Compound; Symmetry; Case; Method; Electronic DOS per atom at the Fermi energy (smearing applied, Fermi energy in the bandgap) [states/(eV atom)]
TaC; Fm-3m; free-standing 0.6 nm diameter [110] nanowire, 8 atoms per repeat, as Ta4C4; RPBE on rescaled r2SCAN geometries; 0.0835